Simulation summary

Q: What does r²SCAN molecular dynamics give for the Al recoil in cubic aluminum arsenide [F-43m] (10.9 eV PKA bonded to 4 As, 144-atom supercell, 0 K, recoil along [-1 1 0.2], 43° from the direction to a bonded neighbor, impact parameter 0.6 Å relative to the Al atom 4.0 Å ahead, single trajectory)?
A: The potential energy relative to the perfect crystal at 407.23 fs is 7.51 eV.

Q: What does r²SCAN molecular dynamics give for a recoiling O atom in InGaZnO4 (layered, Ga/Zn-ordered structure, axes b < a < c, bonded to 2 Ga and 2 Zn, 182-atom cell at 0 K, kicked along [0.54 1 0.46], 52° from pointing at a bonded neighbour, on a line that passes 1.1 Å from the In atom 4.6 Å ahead, one trajectory after a recoil of 14.3 eV) (remark: may be off, as a trajectory didn't conserve energy well; may depend on the k-points and the cell's size)?
A: The potential energy relative to the perfect crystal at 312.66 fs is 8.87 eV.

Task: estimate the RPBE on r²SCAN geometries result for a recoiling Ga atom in InGaAs2 (CuAu-ordered zinc blende structure, bonded to 4 As, 144-atom cell at 0 K, kicked along [0.32 -1 -0.62], 23° from pointing at a bonded neighbour, on a line that passes 1.0 Å from the As atom 2.3 Å ahead, one trajectory after a recoil of 24.8 eV) (remark: not checked against measurements).
Answer: maximum potential energy along the trajectory relative to the perfect crystal 18.46 eV

Task: estimate the RPBE on r²SCAN geometries result for the O recoil in hafnium oxide (baddeleyite-type monoclinic phase, a < b < c, β = 99°, 3 Hf neighbours, 192 atoms at 0 K, PKA launched ≈3° from [-100], at 59° to the closest bond vector, impact parameter 1.0 Å to the Hf atom 3.4 Å along the path, one run with a 42.8 eV PKA) (remark: not checked against measurements; the pseudopotentials are a few % off in the closest collision).
Answer: maximum potential energy along the trajectory relative to the perfect crystal 33.76 eV

Q: What does r²SCAN molecular dynamics give for the Al recoil in aluminum fluoride (176-atom α-AlF3 supercell at 0 K, 6-fold F-coordinated recoil atom, v ∥ [-0.28 1 -0.72 -0.28], 24° to the nearest bond, b = 0.8 Å for the F atom 1.6 Å ahead, one trajectory, T_recoil = 74 eV)?
A: The potential energy relative to the perfect crystal at 404.85 fs is 23.38 eV.

Q: What does PBEsol on r²SCAN geometries give for the N recoil in cubic boron nitride [F-43m] (single 29.7 eV recoil event in a 184-atom cell at 0 K, 4-fold B coordination, launched ~3° from [100] and 52° from the vector to a bonded neighbour, initial line of flight passing 0.2 Å from the N atom 3.6 Å ahead) (remark: not checked against measurements)?
A: The maximum potential energy along the trajectory relative to the perfect crystal is 23.46 eV.